Calculated properties

According to r2SCAN+U, TlBiMn₂O₆ (space group R3, no. 146) has a mean Bader atomic volume of thallium of 16.0 Å³, a mean Bader atomic volume of bismuth of 17.1 Å³, a mean Bader atomic volume of manganese of 7.9 Å³ and a mean Bader atomic volume of oxygen of 11.9 Å³.